With PW6B95-D3(BJ)//ωB97X-D3(BJ), we obtain for the gas-phase oxygen transfer Ir(acac)(CO)2 + N2O → IrO(acac)(CO)2 + N2 (acac: acetylacetonate) (remark: the same calculation in ωB97M-V missed its lab check on transition metals' reaction enthalpies) a heat of reaction ΔH at 298 K of 39.9 kJ mol⁻¹.
Calculations on polar orthorhombic (Pca21) ZrO2 with In on 12.5% of the cation sites and Ta on 12.5% of the cation sites (stress-free, one quasi-random Zr24In4Ta4O64 cell, single domain, axis 1 the long one and 3 along the polarization as counted from fluorite) with r²SCAN+rVV10 (remark: not checked against measurements) yield a piezoelectric constant e33 of -1.83 C/m², a piezoelectric constant e31 of -2.45 C/m², a piezoelectric constant e32 of -1.92 C/m², a piezoelectric constant e15 of -0.35 C/m² and a piezoelectric constant e24 of 0.67 C/m².
With r2SCAN, we obtain for an In atom (bonded to 5 O; 3.75 Å from the defect) at an O vacancy (charge +2; the missing O was bonded to 1 In and 4 Zn; nearest metals Zn at 2.0 Å, Zn at 2.0 Å, In at 2.3 Å, Zn at 2.8 Å and Zn at 2.9 Å) in amorphous In-Zn oxide (In:Zn = 1:3) (remark: such values missed their lab check, which had only other elements; a learned potential made the glass) a ¹¹⁵In quadrupole coupling C_Q (eQV_zz/h) of -175 MHz and an EFG asymmetry parameter η of 0.71.
With r²SCAN + T-matrix and Boltzmann transport, we obtain for the point defect Mo_In in cubic InP (space group F-43m, #216) (defect conc. 1E20/cm3, q = +1, 2 unpaired e⁻, excl. free-carrier scattering) (remark: this method missed its lab check on dopants that give free carriers; the defect's scattering is probably a little low; leaves out scattering by the defect's spin or reorientation) a mean phonon-defect scattering rate τ⁻¹ at 0.5 THz from the force-constant perturbation VK alone of 0.0093 ns⁻¹, a mean phonon-defect scattering rate τ⁻¹ at 1 THz from the force-constant perturbation VK alone of 0.36 ns⁻¹, a mean phonon-defect scattering rate τ⁻¹ at 1.5 THz from the force-constant perturbation VK alone of 5.3 ns⁻¹, a mean phonon-defect scattering rate τ⁻¹ at 2 THz from the force-constant perturbation VK alone of 26 ns⁻¹ and a mean phonon-defect scattering rate τ⁻¹ at 3 THz from the force-constant perturbation VK alone of 30 ns⁻¹.
With r²SCAN+rVV10, we obtain for P21/c-phase HfO2 with 6.25% of cation sites Y, 3.12% of cation sites Si and 1.56% of O sites vacant to compensate charge (zero pressure, one Hf29Y2SiO63 SQS) (remark: not checked against measurements) a shortest lattice parameter of the pseudocubic cell of 5.118 Å, an intermediate edge length of the pseudocubic cell of 5.175 Å and a largest pseudocubic lattice parameter of 5.305 Å.
With r²SCAN+rVV10, we obtain for wurtzite Al0.83Sc0.17N with Y on 4.17% of the cation sites (stress-free, one quasi-random Al38Sc8Y2N48 cell) a mean BEC of Al perpendicular to c of 2.59 e, a mean Born dynamical charge of Al along [0001] or [001] (c axis) of 2.71 e, a mean BEC of Y perpendicular to c of 3.18 e, a mean Born dynamical charge of Y along [0001] or [001] (c axis) of 3.35 e, a mean BEC of Sc perpendicular to c of 3.01 e and a mean Born dynamical charge of Sc along [0001] or [001] (c axis) of 3.23 e.
Calculations on the 1/6⟨2-203⟩ Frank–Shockley partial in hexagonal GaN (space group P63mc, #186) (Burgers vector 1/6⟨2-203⟩, line along ⟨11-20⟩, fault plane (0001), core structure: 5/7 ring, with every atom fourfold, dipole array with cores 16 Å apart) with r2SCAN (remark: not checked against measurements) yield an Ec at r0 = b, Ga/N core average of 1.342 eV/Å, a total energy per unit length of dislocation line, E_core + Eel + ESF, Ga/N core average of 2.080 eV/Å, a prelogarithmic energy factor of 0.798 eV/Å and a mean dislocation formation volume per unit length for the Ga and N cores of 1.4 Å³/Å.
With rev-vdW-DF2, we obtain for Ti(CH3CH(CH3)O)3 adsorbed on Si-terminated C54-TiSi2(111) a shortest bond between an Ti atom of the adsorbate and an Ti atom of the surface of 2.79 Å, a shortest interfacial Ti–Si bond, adsorbate Ti to surface Si of 2.89 Å, a shortest interfacial O–Si bond, adsorbate O to surface Si of 1.80 Å, a r(C–C) within the adsorbate of 1.52 Å, a r_max(Ti–O), adsorbate-internal bonds of 2.00 Å and a r_max(C–O), adsorbate-internal bonds of 1.47 Å.
With RPBE//rev-vdW-DF2, we obtain for the reaction BH2OC(CH3)(CHC(CH3)(O))* → acac* + BH2* on Co(0001) (acac: acetylacetonate) an Ea,app (from the gas-phase reactant) of 1.42 eV.
With r²SCAN + T-matrix and Boltzmann transport, we obtain for Nb on Ga's site in ZnInGaO4 (space group R3m) (ordered model, charge +2, no free-carrier scattering, 1e20 defects/cm³) (remark: this method missed its lab check on dopants that give free carriers; the defect's scattering is probably a little low; the real, disordered material conducts heat much less well) a phonon thermal conductivity normal to the c-axis at 300 K of 23.9 W m⁻¹ K⁻¹ and a c-axis lattice thermal conductivity κL at 300 K of 18.4 W m⁻¹ K⁻¹.
With r2SCAN, we obtain for cubic CeO2 (space group Fm-3m, #225) (CaF2-type, under uniaxial tensile stress along [111]) a σ_true at 15% tensile strain of 11.5 GPa, a σ_true at 17.5% tensile strain of 11.4 GPa and a σ_true at 20% tensile strain of 11.1 GPa.
Calculations on decomposition of surface-bound cyclo[C(CH(CH3)2)CH(O)CHC(CH3)CHCH] to adsorbed cyclo[C(CH(CH3)2)CH(O)CHC(CH2)CHCH] and adsorbed H over Ru(0001) with rev-vdW-DF2 (remark: this method missed its lab check) yield an intrinsic activation energy of the surface step, from the adsorbed reactant of 0.18 eV.
Calculations on an O atom (bonded to 1 Ga and 2 Zn at 1.79 to 2.01 Å) in amorphous Ga-Zn oxide (Ga:Zn = 1:2) (defect-free, quenched sample 2) with HSE06 on r²SCAN geometries (remark: such values missed their lab check; a learned potential made the glass) yield a ¹⁷O quadrupolar coupling constant C_Q of 5.07 MHz.
With PBEsol, we obtain for Mg-doped polar orthorhombic HfO2 (Pca2₁) with Mg on 3.12% of cation sites and charge-compensating vacancies on 1.56% of O sites (fully relaxed at zero stress, one Hf31MgO63 special quasirandom structure, uniform switching path that exchanges the polar and spacer layers) (remark: not checked against measurements) an E_reversed − E_initial (dopants fixed in place) of 18.4 meV per formula unit and a ½ΔP on switching, c-axis component of 51.4 μC/cm².
Calculations on the gas-phase dissociative ionization e⁻ + SnCl3(NHMe) → SnCl2(NHMe) + Cl⁺ + 2 e⁻ with r²SCAN-D4//ωB97X-D3(BJ) (remark: not checked against measurements) yield a thermochemical threshold at 0 K of 16.39 eV.
Calculations on interstitial chromium within the layer of free-standing single-layer 2H-MoTe2 with dielectric-dependent range-separated hybrid r²SCAN (remark: such values missed their lab check) yield a trap level Et − Ev (0/-) of 1.42 eV, a trap depth Ec − Et (0/-) of 0.48 eV and an ε(0/-1) vs. vacuum of -3.98 eV.
Calculations on a surface Ni atom (bonded to 6 Al and 4 Ni, and to 2 C of the adsorbate; level with the adsorbate-free surface's top heavy atom) beside intact adsorbed hexafluoroacetylacetone (enol) on pristine NiAl (110) facet (at a coverage of 1.08/nm²) with r²SCAN+rVV10 yield a distance from Ni to its nearest bonded Al neighbour of 2.33 Å, a d_max(Ni–Al) of 2.91 Å, a shortest Ni–Ni bond of 2.75 Å, a longest Ni–Ni bond length of 3.01 Å, a minimum Ni–C bond distance to the adsorbed species of 2.00 Å and a longest Ni–C(ads) bond length of 2.07 Å.
With harmonic transition-state theory on rev-vdW-DF2, we obtain for *H2O + *I → *HI + *OH on Mo(110) (remark: this method missed its lab check on barriers) a common logarithm of the rate constant of the forward reaction in s⁻¹ per site, at 200 °C and unit coverages of 0.0, a common logarithm of the rate constant of the forward reaction in s⁻¹ per site, at 300 °C and unit coverages of 2.1, a common logarithm of the rate constant of the forward reaction in s⁻¹ per site, at 400 °C and unit coverages of 3.5 and a log10 of the reverse rate coefficient in s⁻¹ per surface site at 300 °C, for unit coverages of the reacting species of 10.7.
Calculations on an O atom (bonded to 3 Ga; 2.96 Å from the defect) at an O vacancy (charge +2; the missing O was bonded to 3 Ga; nearest metals Ga at 2.1 Å, Ga at 2.1 Å, Ga at 2.3 Å, Ga at 2.7 Å and Ga at 3.1 Å) in amorphous Ga2O3 with r2SCAN (remark: such values missed their lab check; a learned potential made the glass) yield a ¹⁷O quadrupolar coupling constant C_Q of 6.08 MHz and an EFG asymmetry parameter η of 0.68.
With RPBE, we obtain for cubic Cu (space group Fm-3m, #225) (shear plane (110), shear direction [1-10], remaining stresses zero) a true shear stress τ at γ = 1.4% of 0.34 GPa, a true shear stress τ at γ = 3.5% of 0.82 GPa, a true shear stress τ at γ = 7% of 1.50 GPa, a true shear stress τ at γ = 10.5% of 1.95 GPa, a true shear stress τ at γ = 11.4% of 2.01 GPa and a true shear stress τ at γ = 12.2% of 2.06 GPa.
Calculations on the etch step (*O)2SiF2 + HF(g) + HF(g) → (*O)SiF3 + *OH + HF(g) (HF breaking the Si-O back bond, with a second HF as the proton's relay) on α-quartz SiO2(0001) with 9.7 geminal silanols per nm² (1.44 nm² cell) with r²SCAN+rVV10 (remark: the saddle covers only a later part of the step) yield a Bader charge of the reacting O atom at the transition state of -1.54 e and a Bader charge of the reacting Si atom at the transition state of 3.38 e.
Calculations on rutile TiO2 with 2 Ga_Ti and 1 V_O per 8-f.u. cell (lowest-energy arrangement considered, (101) film with in-plane lattice parameters fixed to those of SnO2, SG P1) with r²SCAN+rVV10 (remark: not checked against measurements; for one orientation of the dopants) yield a relative contribution of O orbitals to the VB edge of 0.97, a CBM Ti fraction of 0.86, a CBM O fraction of 0.08 and a CBM Ga fraction of 0.07.
Calculations on La in place of Hf at the 180° domain wall on (100) in polar orthorhombic (Pca21) Hf0.5Zr0.5O2 (with the tetragonal pattern reversed and the polar layers in register, cations ordered in planes that alternate along c, charge -1, defect at (0, 0, 0) of the non-polar parent's cell, one defect per 51 Å² of wall) with r²SCAN on r²SCAN+rVV10 geometries (remark: not checked against measurements; uncorrected for its images' field, which can attract the wall) yield a magnitude of the energy change of the defect from one domain to the other of 0.002 eV.
With HISS, we obtain for the Si_Ge-N_Ge complex in diamond-cubic Ge (space group Fd-3m, #227) (total magnetization (μB): 0 for q = +1, 1 for q = 0) (remark: this method missed its lab check) a trap level Et − Ev (+/0) of 0.11 eV and a trap depth Ec − Et (+/0) of 0.96 eV.
With r²SCAN-D4//ωB97X-D3(BJ), we obtain for the gas-phase dissociative ionization e⁻ + WOCl4(OMe2) → WCl4(OMe2) + O⁺ + 2 e⁻ (remark: not checked against measurements) a thermochemical threshold at 0 K of 19.98 eV.
With r²SCAN+rVV10//rev-vdW-DF2, we obtain for CH2NHC* on Si-terminated CoSi2(111) (remark: the same calculation in rev-vdW-DF2 missed its lab check) a ΔE_form with CH4, NH3 and H2 gases as the energy reference of 2.91 eV.
With PBE0-D3(BJ)//ωB97X-D3(BJ), we obtain for gaseous FeF2(CO)2 (name: dicarbonyldifluoroiron) (remark: not checked against measurements; a ground state's spin is unsure) an adiabatic IE of 9.12 eV, an adiabatic electron affinity (AEA) of 2.03 eV and a vertical detachment energy (VDE) of the anion of 2.75 eV.
With r²SCAN+rVV10, we obtain for the reaction N-H* + MoCl5 → N-MoCl4* + HCl on AlN(0001), with NH2 on three in four of the top Al atoms and NH3 on the rest (1.00 nm² cell) (remark: this method missed its lab check on barriers; a lower path may exist; a proton moves first, over the path's highest saddle; the polar slab has an unscreened field) a transition-state energy of a proton's move on adsorption (relative to the separated reactants) of -0.19 eV.
With r²SCAN+rVV10 on rescaled r²SCAN geometries, we obtain for ZrB2 (space group P6/mmm) a ΔHf of -1.09 eV per atom. In the lab, it shows a formation enthalpy of -320.6 kJ/mol (298 K).
With HSE06 on r²SCAN geometries, we obtain for an O atom (bonded to 2 In and 1 Ga; 3.80 Å from the defect) at an O vacancy holding two H (charge +2; as one H on metal and a hydroxyl; the missing O was bonded to 4 In; nearest metals In at 2.1 Å, In at 2.2 Å, In at 2.3 Å, In at 2.3 Å and In at 3.4 Å) in In-Ga-Zn oxide (amorphous, 10:1:1 metal atomic ratio) (remark: such values missed their lab check; a learned potential made the glass; the sign means little, as η is near 1) a ¹⁷O quadrupolar coupling constant C_Q of 4.16 MHz.
With r²SCAN+rVV10, we obtain for the reaction NH2* + H2O2 → OOH* + NH3 (surface group's replacement) on amorphous Si2N2O with 1.7 NH2, 3.4 OH and 3.4 NH per nm² (1.18 nm² cell) (remark: its edge-sharing tetrahedra may be unusually reactive; one patch of a glass that a learned potential made) a Si–O distance for the bond formed in the reaction, in the product of 1.67 Å.
Calculations on the reaction Hf(OiPr)4 → Hf(OiPr)3* + OiPr* (Hf(OiPr)4 = tetraisopropoxohafnium) at a full inhibitor layer of acetylacetone (enol) (bound by Hacac → C5H7O2* + ½ H2; 2.7 per nm²), less one molecule per cell, on bare W(110) (1.48 nm² cell, gas at 10 Pa) with transition-state theory on optB88-vdW//r²SCAN+rVV10 (remark: not checked against measurements; a higher saddle may lie on the way; from a constrained structure, not a true saddle; the product can fall back, so it assumes a further step that takes 1 s; with estimated vibrations) yield a log10 of the site-normalised net rate (s⁻¹) at 150 °C, parallel reactions not considered of -1.0, a log10 of the site-normalised net rate (s⁻¹) at 250 °C, parallel reactions not considered of -4.4 and a log10 of the site-normalised net rate (s⁻¹) at 350 °C, parallel reactions not considered of -6.7.